DFT results

Compound	Space group	Theory	Remark	Formation energy [eV per atom]
rhombohedral LiCrSe2	#166	SevenNet-l3i5 (machine-learned potential)	-	-0.84
trigonal Ga5AlN3As3	#157	SCAN	doubtful: it includes the strain energy of another functional's geometry	-0.23
orthorhombic Ta2Ti3WRu6	#71	r2SCAN	-	-0.50
HfZrN2	C2/m	SevenNet-0 (machine-learned potential)	-	-1.72
cubic LaRhSi	#198	LDA	doubtful: it includes the strain energy of another functional's geometry	-0.94
orthorhombic SnPtS2Te2	#44	HSE06	doubtful: it includes the strain energy of another functional's geometry	-0.31
Zr2MoAu	P4/mmm	SCAN+rVV10	doubtful: it includes the strain energy of another functional's geometry	-0.48
Ta3C2	R-3c	PBEsol	-	-0.64